MnZn12 (Im-3) by hybrid DFT (HSE06) => computed bandgap energy 0.0 eV
MnRh2Cu6 (C2/m) by hybrid DFT (HSE06) => computed bandgap energy 0.0 eV
WVPd₄ (No. 123) by DFT-PBEsol => computed bandgap energy 0.0 eV
Rb₂SrF₂I₂ (No. 139), lattice fixed to that of Rb₂CaF₂I₂ by hybrid DFT (HSE06) => computed bandgap energy 5.2 eV
C16H4F6P2Te2 (P-1) by SCAN0 => computed bandgap energy 2.5 eV
C₃H₉ClSi (No. 11), +1.8% shear deformation between [001] and [010] by HSE06+D3 => computed bandgap energy 7.2 eV
Ba3Mg2Cu2As4 (P-3m1), on the lattice of Ba3Mg2Cu2Sb4 by vdW-DF3-opt2 => computed bandgap energy 0.0 eV
Rh₂Cu₃Pt₃ (No. 21), lattice fixed to that of Rh₂Ir₃Pt₃ by DFT (LDA) => computed bandgap energy 0.0 eV
Cd₃ZnS₄ (No. 12) by hybrid DFT (HSE06) => computed bandgap energy 1.1 eV
La₂Sc₂HfZrPt₄ (No. 21), +6.75% shear deformation between [100] and [001] by r²SCAN+SOC => computed bandgap energy 0.0 eV
MgIrRuNiC (No. 47) by PBEsol+DMFT => computed bandgap energy 0.0 eV
AgOF (No. 12) by DFT (LDA) => computed bandgap energy 0.0 eV
Mg2Pd5Ag3Au2 (Cm), at 2.5 GPa by hybrid DFT (HSE06) => computed bandgap energy 0.0 eV
PtPdV₆Si₄ (No. 6), uniaxial [010] strain of -3% by HSE12s => computed bandgap energy 0.0 eV
Nb₅AlC₂ (No. 187), lattice fixed to that of Zr₅AlC₂ by hybrid DFT (HSE06) => computed bandgap energy 0.0 eV
BaBe₂CdB₂O₆F₂ (No. 147), lattice fixed to that of BaBe₂ZnB₂O₆F₂ by hybrid DFT (HSE06) => computed bandgap energy 6.6 eV
Cu₂HgSnS₂Te₂ (No. 5) by DFT-PBEsol => computed bandgap energy 0.0 eV
CaSn₂Te₃ (No. 164) by rSCAN => computed bandgap energy 0.8 eV
GeS2 (I-42d), -1.5% uniaxial strain along [001] by DFT-PBEsol => computed bandgap energy 2.4 eV [measured: unstrained GeS2 (amorphous): optical gap 3.2 eV (298 K, approximate)]
InLaPd2 (R-3m) by hybrid DFT (HSE06) => computed bandgap energy 0.0 eV
FePd₂Ag (No. 123) by N12 => computed bandgap energy 0.0 eV
MgSn₂I₆ (No. 12), lattice fixed to that of MgGe₂I₆ by SCAN0 => computed bandgap energy 3.1 eV
Ti₃MoGe₂ (No. 164) by hybrid DFT (HSE06) => computed bandgap energy 0.0 eV
C₁₀H₁₀Br₂N₂Pd (No. 12) by revM06 => computed bandgap energy 5.4 eV
CsRbNa₂SeS (No. 25) by hybrid DFT (HSE06) => computed bandgap energy 3.0 eV
Cd4PbTe5 (R-3m) by DFT (LDA) => computed bandgap energy 0.0 eV
MgPt2 (Fd-3m), on the lattice of MgNi2 by LDA+SOC => computed bandgap energy 0.0 eV
V₃Rh₂ (No. 15) by hybrid DFT (HSE06) => computed bandgap energy 0.0 eV
Zr₂Ni₁₂Si₇ (No. 147) by HSEsol => computed bandgap energy 0.0 eV
YNbSe₄ (No. 15), +2.25% (100) biaxial strain by DFT (r2SCAN) => computed bandgap energy 0.3 eV
Sn₅STe₄ (No. 44) by hybrid DFT (HSE06) => computed bandgap energy 0.4 eV
CBrN (P4/nmm), at 1 GPa by HSE06+D3 => computed bandgap energy 6.4 eV